a freestanding (110)-oriented HfO<sub>2</sub> thin film 8 cation layers thick, cut from the ferroelectric orthorhombic Pca2_1 phase (peroxide-type oxygen adsorption on both sides, 3 O per side per 36 Å² cell, polar c-axis) was studied in r2SCAN+rVV10 (remark: not checked against measurements), where its mean bond length of peroxide O bound to 3 cations (at the face with the higher vacuum level) equals 2.14 Å and its mean Bader charge of peroxide O bound to 3 cations (at the face with the higher vacuum level) equals -0.78 e.
Within r2SCAN+rVV10, a free-standing (111) film of 5 cation layers cut from polar orthorhombic (Pca21) Hf0.5Zr0.5O2 (polar axis c, Hf and Zr in alternate planes, with 4 × (O added as a peroxide) on each face per 45 Å² cell) (remark: not checked against measurements) is found to have a mean bond length of peroxide O bound to 3 cations (at the polarization's positive face) of 2.26 Å and a mean Bader charge of peroxide O bound to 3 cations (at the polarization's positive face) of -0.71 e.